Simulation summary

Mg8Cu2AlZn (P422) by LAK (remark: doubtful: it includes the strain energy of another functional's geometry) -> E_f 0.0 eV atom⁻¹